Computed values

Within PBEsol, a (100) slab of hafnium titanium nitride HfTi₂N₂ (space group Immm) (7.7 Å slab) is found to have a work function of 3.33 eV.

Mg₂Ge₂PSb₂As (space group C2) was studied in HSE06, where its bulk modulus equals 53 GPa.

A (100) slab of intermetallic BaMgAu (space group P4/nmm) (13.4 Å slab) was studied in r2SCAN, where its surface energy equals 0.67 J/m2.

Within evGW0@r2SCAN, BaAl2Te4 (space group P4/nbm) is found to have a calculated smallest direct gap of 2.788 eV.

A neutral vacant indium site (VIn) (site 4 of 4) in In₇NP₆ (space group Imm2) (28-atom cell, μ_i = μ_i(pure element)) was studied in SCAN+rVV10 (remark: doubtful: it includes the strain energy of another functional's geometry), where its formation energy equals 4.23 eV.

Within r2SCAN, B4AsP3 (space group P-43m) is found to have a Vickers hardness (empirical estimate) of 24.82 GPa, a longitudinal speed of sound in a polycrystal of 10.29 km/s, a transverse speed of sound in a polycrystal of 6.744 km/s and an elastic Debye temperature of 957.5 K.

Within r2SCAN+rVV10, a (110) slab of intermetallic Mo₄Cr (space group I4/m) (4.9 Å slab) is found to have a surface energy of 3.67 J/m2.

Aluminum-site cadmium (CdAl) (8-fold site) in intermetallic HfNi₄Al₃ (space group R3̄m) (site fraction 1/12) was studied in PET-MAD-S 1.6 (machine-learned potential), where its substitution energy equals 1.69 eV.